{"compound": "NaLiY2F8", "space_group": "Cmcm", "system": "neutral F vacancy (next to 1 Li, 1 Na and 2 Y), 24-atom cell", "method": "TM", "total spin moment per cell [Bohr magnetons]": 1, "largest local spin magnetic moment μ_spin [Bohr magnetons]": 0.196}
{"compound": "Cd4AsSe2I", "space_group": "I-42m, no. 121", "system": "neutral vacant iodine site (Va(I)), 32-atom cell", "method": "DSH", "remark": "doubtful", "total spin moment per cell [Bohr magnetons]": 0.250, "largest local spin magnetic moment μ_spin [Bohr magnetons]": 0.009}